Computed values

Crystal  Case  Theory  Remark  Thermochemical threshold energy at 0 K [eV]
dipolar dissociation (DD) channel e⁻ + TiOCl → O⁻ + [TiCl]⁺ + e⁻ (gas phase)  -  B2GP-PLYP-D3(BJ)//ωB97X-D3(BJ)  not checked against measurements  12.74
gas-phase dissociative electron attachment e⁻ + MgMe → Mg + CH3⁻  -  ωB97M-V//ωB97X-D3(BJ)  not checked against measurements  0.87
gas-phase dissociative ionization e⁻ + GaH(NMe2)2 → Ga(NMe2)2⁺ + H + 2 e⁻  -  ωB97M-V//ωB97X-D3(BJ)  not checked against measurements  9.70
gas-phase ion-pair formation e⁻ + Hacac → CH3C(O)CHC(CH2)OH⁺ (rearranged) + H⁻ + e⁻  parent molecule: acetylacetone (enol)  ωB97M-V//ωB97X-D3(BJ)  not checked against measurements  11.51
fragmentation of an isolated Rh(CO)(NO) molecule into Rh(CO)⁻ and NO upon electron attachment  -  B2GP-PLYP-D3(BJ)//ωB97X-D3(BJ)  not checked against measurements  1.20
gas-phase dissociative ionization e⁻ + HfCl3(NEt2) → HfCl2(NEt2) + Cl⁺ + 2 e⁻  -  ωB97M-V//ωB97X-D3(BJ)  not checked against measurements  18.33
F⁻ production by DEA to gas-phase MoSF4 with MoSF3 as the neutral fragment  -  PBE0-D3(BJ)//ωB97X-D3(BJ)  not checked against measurements  1.08
dipolar dissociation (DD) channel e⁻ + Sn(SiCl3)Cl3 → Cl⁻ + [Sn(SiCl3)Cl2]⁺ + e⁻ (gas phase)  -  PBE0-D3(BJ)//ωB97X-D3(BJ)  not checked against measurements  7.83
gas-phase DEA pathway from Ge(OH)2 to the fragment anion OH⁻ and its neutral counterpart Ge(OH)  -  r2SCAN-D4//ωB97X-D3(BJ)  not checked against measurements  2.85
gas-phase dissociative ionization e⁻ + RhMeCl2 → RhMeCl + Cl⁺ + 2 e⁻  -  CCSD(T)//ωB97X-D3(BJ)  not checked against measurements; a ground state's spin is unsure  15.92
gas-phase ion-pair formation e⁻ + B(allyl)Cl2 → BCl2⁻ + allyl⁺ + e⁻  -  r2SCAN-D4//ωB97X-D3(BJ)  not checked against measurements  10.58
dissociative electron ionisation of an isolated TaOCl2 molecule giving neutral TaCl2, O⁺ and 2 outgoing electrons  -  B2GP-PLYP-D3(BJ)//ωB97X-D3(BJ)  not checked against measurements; a ground state's spin is unsure  21.92
gas-phase WF2⁺ production via e⁻ + WF2(OH) → WF2⁺ + OH + 2e⁻  -  CCSD(T)//ωB97X-D3(BJ)  not checked against measurements; a ground state's spin is unsure  12.84
gas-phase dissociative ionization e⁻ + Ru(cod)(CO)2 → Ru(CO)2 + cod⁺ + 2 e⁻  cod: 1,5-cyclooctadiene  PBE0-D3(BJ)//ωB97X-D3(BJ)  not checked against measurements  11.08
gas-phase ion-pair formation e⁻ + NiF(dmamp) → NiF⁻ + dmamp⁺ (rearranged) + e⁻  dmamp: 1-dimethylamino-2-methyl-2-propoxo  ωB97M-V//ωB97X-D3(BJ)  not checked against measurements; a ground state's spin is unsure; an electronic state is unsure  7.76
the gas-phase dissociative electron attachment e⁻ + NbCl4(SMe) → NbCl4⁻ + SMe  -  r2SCAN-D4//ωB97X-D3(BJ)  not checked against measurements  -0.22
gas-phase ion-pair formation e⁻ + GaH2(SiMe3) → GaH2⁻ + SiMe3⁺ + e⁻  -  B2GP-PLYP-D3(BJ)//ωB97X-D3(BJ)  not checked against measurements  8.06
the gas-phase dissociative electron attachment e⁻ + Si(allyl)(OMe)3 → Si(OMe)3⁻ + allyl  -  PBE0-D3(BJ)//ωB97X-D3(BJ)  not checked against measurements  1.95
the gas-phase ion-pair formation e⁻ + SiF(OEt) → Si(OEt)⁺ + F⁻ + e⁻  -  B2GP-PLYP-D3(BJ)//ωB97X-D3(BJ)  not checked against measurements  9.12
Br⁻ production by DEA to gas-phase SnCl2Br2 with SnCl2Br as the neutral fragment  -  CCSD(T)//ωB97X-D3(BJ)  not checked against measurements  -0.24
gas-phase electron–OsO3F collision process yielding the OsO2F⁺ fragment ion, a neutral O atom and 2 free electrons  -  CCSD(T)//ωB97X-D3(BJ)  not checked against measurements; some of this molecule's thresholds have a large triples correction  13.88
the gas-phase dissociative electron attachment e⁻ + SiMe2(nBu) → SiMe2 + nBu⁻  -  ωB97M-V//ωB97X-D3(BJ)  not checked against measurements  2.45
gas-phase ion-pair formation e⁻ + GaF3(OMe2) → GaF3⁻ + Me2O⁺ + e⁻  -  ωB97M-V//ωB97X-D3(BJ)  not checked against measurements  9.17
dissociative electron ionisation of an isolated V(O)H3 molecule giving neutral VH3, O⁺ and 2 outgoing electrons  -  B2GP-PLYP-D3(BJ)//ωB97X-D3(BJ)  not checked against measurements  20.48
the gas-phase dissociative ionization e⁻ + WHF5 → WHF4 + F⁺ + 2 e⁻  -  PBE0-D3(BJ)//ωB97X-D3(BJ)  not checked against measurements  21.73
formation of the CO⁺/AlBr3⁻ ion pair in electron collisions with free AlBr3(CO) molecules  -  r2SCAN-D4//ωB97X-D3(BJ)  not checked against measurements  12.74
gas-phase dissociative electron attachment e⁻ + SiMe2Cl → SiMeCl + CH3⁻  -  B2GP-PLYP-D3(BJ)//ωB97X-D3(BJ)  not checked against measurements  2.45
O⁻ production by DEA to gas-phase RhOI with RhI as the neutral fragment  -  B2GP-PLYP-D3(BJ)//ωB97X-D3(BJ)  not checked against measurements  2.65
gas-phase dissociative electron attachment e⁻ + Mo(allyl)(CO)2 → Mo(CO)2⁻ + allyl  -  PBE0-D3(BJ)//ωB97X-D3(BJ)  not checked against measurements; a ground state's spin is unsure  1.65
gas-phase dissociative electron attachment e⁻ + WF5(NHMe) → WF4(NHMe)⁻ + F  -  PBE0-D3(BJ)//ωB97X-D3(BJ)  not checked against measurements  3.01
the gas-phase ion-pair formation e⁻ + CH3C≡CH → C2H⁻ + CH3⁺ + e⁻  parent molecule: propyne  CCSD(T)//ωB97X-D3(BJ)  not checked against measurements  12.20
gas-phase electron-impact dissociative ionization RuO + e⁻ → Ru⁺ + O + 2e⁻  -  B2GP-PLYP-D3(BJ)//ωB97X-D3(BJ)  not checked against measurements; includes a large, rough spin-orbit shift; an atom's spin-orbit lowering may be too small  12.10